Calculated properties

TASK gives an O dangling bond (backed by one Al) near the interface of amorphous Al2O3 on monolayer WSe2 (a-Al2O3 side of interface 2, d = 1.2 Å) (remark: one site in one model; one charge is only metastable; the defect moves or rebonds away from this site; the same calculation in HSE06 missed its lab check) an E(0/-1) − E_v, 1L-WSe2 of -1.90 eV.
TASK gives a Se vacancy near the interface of amorphous HfO2 on monolayer WSe2 (monolayer WSe2 side of interface 2, 1.6 Å in, site with 3 W neighbours) (remark: one site in one model; the same calculation in HSE06 missed its lab check) an E(0/-1) − E_v, 1L-WSe2 of 1.19 eV.